At the LAK on r2SCAN geometries level, an O atom (neighbours Zn at 1.93 Å (which has 4 O), Ga at 1.94 Å (3 O), In at 2.23 Å (5 O), In at 2.27 Å (6 O); 3.09 Å from the defect) at an O vacancy holding one H (charge 0; as H on metal; the missing O was bonded to 2 Ga and 1 Zn; nearest metals Ga at 1.8 Å, Ga at 2.0 Å, Zn at 2.3 Å, In at 3.4 Å and In at 3.9 Å) in a-InGaZnO4 at a low density of 5.24 g/cm³ (remark: a learned potential made the glass; it may ionize in a larger cell; this form is never the stable one in HSE06) shows an integrated s spin density within the atom's PAW sphere of 0.005 electrons and a p-projected spin density integrated over the atomic PAW sphere of 0.033 electrons.